Computed values

La5FePb3 [P63/mcm, #193] by r²SCAN => plasma frequency 1.22 eV, rms Fermi velocity 2.22 ×10⁵ m/s, resistivity times mean free path 80.6 ×10⁻¹⁶ Ω m², lowest plasma frequency 1.00 eV, highest plasma frequency 1.56 eV, resistivity times mean free path along best axis 51.9 ×10⁻¹⁶ Ω m²
CsHIBr [Pm] by HSE06 => calculated least direct gap 5.01 eV, calculated band gap with spin-orbit coupling 4.77 eV, calculated least direct gap with spin-orbit coupling 4.77 eV
NpB2C [R-3m, #166] by r²SCAN => electrons per atom (filled shells, C 2p) 3.1, band centre from the Fermi level (filled shells, C 2p) -4.99 eV
Cs3LaDy2Se6 [C2/m, #12] by r²SCAN+rVV10 => electron mass (along b) 0.47 m_e, electron mass (at 4° from a) 0.48 m_e, electron mass (at 4° from the normal to the ab plane) 0.58 m_e
Sc2PTe [P63/mmc, #194] by r²SCAN => calculated band gap 0.00 eV
Na2YCuF8 [P-1, #2] by r²SCAN => field gradient Vzz (Na) -0.66 ×10²¹ V/m², field gradient's asymmetry (Na) 0.43, quadrupole coupling size (Na) 1.65 MHz, highest NQR line (Na) 0.849 MHz, field gradient Vzz (Y) 13.1 ×10²¹ V/m², field gradient's asymmetry (Y) 0.40
BiSiTe3 [R-3] by r²SCAN+rVV10 => mean Bader basin volume (Bi) 27.1 Å³, mean Bader basin volume (Si) 16.4 Å³, mean Bader basin volume (Te) 41.5 Å³
Ca5AuSi2 [I4/mcm] by r²SCAN => interband ε2 (3 eV) 8.1, interband ε2 (5 eV) 5.7
Na2TlAgCl6 [R3, #146] by r²SCAN+rVV10 => electron mass (in the ab plane) 0.71 m_e, electron mass (along c) 0.54 m_e
Li2CeSbS4 [Imma, #74] by r²SCAN => effective density of valence states at 300 K 1.4e+21 per cm³, distance to the next valence band of its spin 0.00 eV, distance to the valence top of the other spin 1.01 eV
Y2Rh5Sb3 [Cmc21] by r²SCAN => states at the Fermi level 0.62 per eV per atom
Nb2PtAl [P4/mmm, #123] by r²SCAN => reflectance (450 nm) 61 %, reflectance (550 nm) 60 %, reflectance (633 nm) 61 %, reflectance (650 nm) 62 %
RbTlAl2Br8 [R-3, #148] by r²SCAN+rVV10 shifted to the HSE06 gap => onset of direct absorption at 1 per μm 5.21 eV, calculated onset above band gap 0.17 eV, onset of direct absorption at 10 per μm 5.53 eV, direct absorption at 589 nm 0.00 per μm, efficiency of an ideal solar cell 0.5 μm thick by direct absorption 0.0 %
RbNaSc2Cl8 [R-3] by r²SCAN + spin-orbit coupling => r2SCAN gap with the coupling 4.99 eV
Li5FeSi2O8 [C2, #5] by r²SCAN+U => nearest neighbours (Si–O) 1.60 Å, nearest neighbours (Li–O) 1.85 Å, nearest neighbours (Fe–O) 1.87 Å
La5Rh3Ga2 [I213] by r²SCAN => net moment 0.08 μB/atom
Zr8Si [I4/mmm, #139] by r²SCAN => colour CIELAB (L*) 80, colour CIELAB (a*) 1, colour CIELAB (b*) 2, colour CIELAB (C*) 2
Rb2LiTiCl6 [C2/m, #12] by r²SCAN+U+rVV10 => electron mass (along b) 3.3 m_e
Mg8Pt2Ge [Immm, #71] by r²SCAN => mean Bader basin volume (Mg) 6.9 Å³, mean Bader basin volume (Pt) 52.0 Å³, mean Bader basin volume (Ge) 45.5 Å³
C15H7F3N2OS [P-1] by r²SCAN+rVV10 shifted to the HSE06 gap => refractive index at long wavelengths 1.79, electronic permittivity 3.20, refractive index at 589 nm 1.85, birefringence at long wavelengths 0.358, birefringence at 589 nm 0.416, Abbe number 17
Sr4Au3Zn [Pmm2, #25] by r²SCAN => energy of formation -0.67 eV/atom
Tl2CeP2S7 [P21/c, #14] by r²SCAN+rVV10 => energy above hull 0.0 meV/atom, cohesive energy 4.04 eV/atom, density 4.60 g/cm³, formation energy with spin-orbit coupling -0.870 eV/atom
Ta3Ga [Cmcm] by r²SCAN => plasma frequency 2.76 eV, rms Fermi velocity 3.62 ×10⁵ m/s, resistivity times mean free path 24.7 ×10⁻¹⁶ Ω m², lowest plasma frequency 2.52 eV, highest plasma frequency 2.92 eV, resistivity times mean free path along best axis 21.9 ×10⁻¹⁶ Ω m²
Ba2FeO4 [Pnma, #62] by r²SCAN+U => nearest neighbours (Fe–O) 1.77 Å, nearest neighbours (Ba–O) 2.63 Å